{"formula": "Nb8V", "sg": "I4/mmm, No. 139", "case": "-0.8% axial strain in the [001] direction", "xc": "PBEsol", "average DOS within approximately ±0.2 eV of the Fermi level [states/eV per atom]": 1.459, "strain energy Es [meV atom⁻¹]": 0.627, "applied uniaxial stress (σ > 0 for tension) [GPa]": -1.395}
{"formula": "1T-palladium ditelluride", "case": "sheared by +2.25% between the [0001] and [1-100] axes", "xc": "OFR2", "average DOS within approximately ±0.2 eV of the Fermi level [states/eV per atom]": 0.491, "mean magnitude of the group velocity on the Fermi surface [10⁵ m/s]": 6.140, "strain energy Es [meV atom⁻¹]": 0.809, "shearing stress [GPa]": 0.454}
{"formula": "TaVN", "sg": "P4/nmm, No. 129", "xc": "MACE-MPA-0 (machine-learned potential)", "Hill-averaged shear modulus GH [GPa]": 116.2, "VRH-averaged elastic modulus E [GPa]": 304.8, "single-crystal elastic constant C11 [GPa]": 441.6, "single-crystal elastic constant C12 [GPa]": 220.8, "single-crystal elastic constant C13 [GPa]": 159.2, "single-crystal elastic constant C33 [GPa]": 470.7}
{"formula": "K4Ta3NbO12", "sg": "Im-3m, No. 229", "case": "-1% (111) biaxial strain", "xc": "PBEsol", "strain energy Es [meV atom⁻¹]": 2.947, "mean in-plane stress (negative in compression) [GPa]": -3.617}
{"formula": "Cu5Al6", "sg": "Immm", "case": "on the lattice of Pt5Al6", "xc": "optB88-vdW", "average DOS within approximately ±0.4 eV of the Fermi level [states/eV per atom]": 0.313}
{"formula": "Ag3SO4F", "sg": "P-43m, No. 215", "xc": "LDA", "volume per atom [Å^3/atom]": 12.9}
{"formula": "Sc6FeAl2", "sg": "P-62m, No. 189", "xc": "MACE-MPA-0 (machine-learned potential)", "frequency of the lowest Γ-point optical mode (negative values denote imaginary frequencies) [1/cm]": 69.94}
{"formula": "Bi3SbSeTe5", "sg": "R3m, No. 160", "xc": "TPSSh", "calculated smallest direct gap [eV]": 0.798}